Computed values

Calculations on ordered Cs1.75K0.25PdI6 (I-42m, tetragonal) with HSEsol yield a net moment of 0.00 μB/atom. With r2SCAN+U+rVV10, we obtain for strontium copper oxide (Sr2CuO3) (Immm, orthorhombic) a net moment of 0.00 μB/atom. With r²SCAN, we obtain for the Ni-Pd-Pt compound Ni4PdPt3 (P4/mmm, tetragonal) a net moment of 0.63 μB/atom. Calculations on the Re-Cu compound ReCu63 (Fm-3m, cubic) with r²SCAN yield a net moment of 0.00 μB/atom. Calculations on ordered Sn0.5Ge0.5O2 (P-42_1m, tetragonal) with HSE06 yield a net moment of 0.00 μB/atom. With r²SCAN, we obtain for lanthanum magnesium antimonide (LaMgSb2) (P4/nmm, tetragonal) a net moment of 0.10 μB/atom. Calculations on lithium copper oxide (Li3CuO3) (P4_2/mnm, tetragonal) with r2SCAN+rVV10 yield a net moment of 0.00 μB/atom. With vdW-DF3-opt2, we obtain for Zr2BCl2 (R-3m, rhombohedral) a net moment of 0.00 μB/atom. Calculations on titanium arsenide (TiAs2) (Pnnm, orthorhombic) with PBEsol yield a net moment of 0.00 μB/atom. Calculations on CdI2-type ZrTe2 with rev-vdW-DF2 yield a net moment of 0.00 μB/atom. Calculations on the Sr-Au compound Sr3Au2 (R-3, rhombohedral) with r²SCAN yield a net moment of 0.00 μB/atom. With r2SCAN+rVV10, we obtain for lanthanum ruthenium silicide (LaRuSi) (P4/nmm, tetragonal) a net moment of 0.00 μB/atom. Calculations on SrV2O5 (Pmmn) with r²SCAN yield a net moment of 0.00 μB/atom. With HSEsol, we obtain for TlTiWO5F (Ima2, orthorhombic) a net moment of 0.00 μB/atom. Calculations on ordered MgSnSb1.875As0.125 (C2, monoclinic) with HSE06 yield a net moment of 0.00 μB/atom. With r²SCAN, we obtain for Sr2InGe3 (Pnma) a net moment of 0.00 μB/atom. With r²SCAN, we obtain for ordered Mg0.5Cd0.5Te0.75Se0.25 (P-4m2, tetragonal) a net moment of 0.00 μB/atom. With r²SCAN, we obtain for calcium beryllium molybdenum oxide (Ca7BeMo8O32) (P1, triclinic) a net moment of 0.00 μB/atom. With r²SCAN, we obtain for the Ti-Pt-Cu compound TiPt2Cu (Pmmn, orthorhombic) a net moment of 0.00 μB/atom. With r²SCAN, we obtain for calcium nickel arsenide (Ca2Ni12As7) (P-6, hexagonal) a net moment of 0.00 μB/atom. With r2SCAN+rVV10, we obtain for the Sr-Mg-Zn compound Sr2Mg13Zn4 (C2/m, monoclinic) a net moment of 0.00 μB/atom. Calculations on the Hf-Pd-Ag-Sn compound Hf7Pd16AgSn8 (Fm-3m, cubic) with r²SCAN yield a net moment of 0.00 μB/atom. Calculations on eta2-CuAl with r²SCAN yield a net moment of 0.00 μB/atom. With r²SCAN, we obtain for Rb24La7GaSb16O48 (P-3m1) a net moment of 0.00 μB/atom. With r²SCAN, we obtain for Lu7Y8CuO16(O2)8 (P1, triclinic) a net moment of 0.00 μB/atom. Calculations on Lu2Se2S (Immm, orthorhombic) with rev-vdW-DF2 yield a net moment of 0.00 μB/atom. With r2SCAN+U+rVV10, we obtain for calcium molybdenum oxide (Ca2MoO4) (Pbca, orthorhombic) a net moment of 0.00 μB/atom. Calculations on yttrium zirconium nitride (YZr2N2) (Immm, orthorhombic) with r²SCAN yield a net moment of 0.00 μB/atom. With HSE06, we obtain for lutetium scandium nitride (LuSc2N3) (P-3m1, trigonal) a net moment of 0.00 μB/atom. With r²SCAN, we obtain for perovskite EuMnO3 (remark: the magnetic order is undecided) a net moment of 0.57 μB/atom. With r2SCAN+rVV10, we obtain for BiSc6Se4 (Cmcm) a net moment of 0.00 μB/atom. With r2SCAN+U+rVV10, we obtain for SrNiTeO6 (P312, trigonal) a net moment of 0.00 μB/atom.